Computed values

SrAg$_{2}$Ga (Pnma, orthorhombic)
functional: DFT-r2SCAN
mean Bader basin volume (Sr): 19.7 Å³
mean Bader basin volume (Ag): 25.2 Å³
mean Bader basin volume (Ga): 20.4 Å³

YCoPdSi2 (I-4m2)
functional: DFT-HSE06
theoretical band gap: 0.00 eV

Th$_{3}$P$_{2}$N$_{2}$ (R-3m, rhombohedral)
functional: DFT-HSE06
theoretical least direct gap: 1.81 eV
theoretical band gap with spin-orbit coupling: 1.41 eV
theoretical least direct gap with spin-orbit coupling: 1.66 eV

ScIr2Sn2 (Pmmn)
functional: DFT-r2SCAN
wavelength (dip in reflectance): 410 nm
reflectance (dip in reflectance): 41 %

C$_{8}$H$_{6}$ClNO$_{4}$ (P-1, triclinic)
functional: r²SCAN+rVV10
hole mass (at 10° from [110]): 4.6 m_e
hole mass (at 16° from [1−11]): 12 m_e

platinum disulfide (Fd-3m, cubic)
functional: DFT-r2SCAN
distance to the next valence band: 0.00 eV

ZnAl$_{4}$As$_{4}$Se (R3m, rhombohedral)
functional: DFT-r2SCAN
electron mass (in the ab plane): 0.32 m_e
electron mass (along c): 0.49 m_e

Li$_{5}$Fe$_{2}$(CO$_{3}$)$_{2}$(PO$_{4}$)$_{2}$ (P1, triclinic)
functional: r²SCAN+U shifted to the HSE06 gap
refractive index at 589 nm (nearly perpendicular to the ac plane): 1.66
refractive index at 589 nm (at 15° from a): 1.73
refractive index at 589 nm (at 10° from c): 1.79

HfPd$_{6}$Ga (P4/mmm, tetragonal)
functional: DFT-r2SCAN
electrons per atom (filled shells, Hf 5d): 2.7
band centre from the Fermi level (filled shells, Hf 5d): -3.13 eV
electrons per atom (filled shells, Pd 4d): 9.3
band centre from the Fermi level (filled shells, Pd 4d): -2.88 eV
electrons per atom (filled shells, Ga 4s): 1.3
band centre from the Fermi level (filled shells, Ga 4s): -6.20 eV

K$_{2}$GaB$_{5}$O$_{10}$·4H$_{2}$O (C222$_{1}$, orthorhombic)
functional: DFT-HSE06
theoretical band gap: 6.69 eV

Ca$_{3}$Ag$_{8}$In (R3m, rhombohedral)
functional: DFT-r2SCAN
remark: metallic, and in good metals electrons carry most of the heat
bulk over shear modulus: 2.87
longitudinal sound speed: 3.67 km/s
transverse sound speed: 1.79 km/s
mean sound speed: 2.01 km/s
Debye temperature: 216 K
minimum lattice thermal conductivity: 0.53 W/(m K)

CaZnBi (C2/m, monoclinic)
functional: DFT-HSE06
theoretical band gap: 0.12 eV